Computed values

formula  space group  system  theory  energy relative to the unstrained cell [meV/atom]  uniaxial stress, positive in tension [GPa]
HfAg3F7  Cm  +2.4% strain along [100], no Poisson relaxation  GGA-PBEsol  1.628  1.987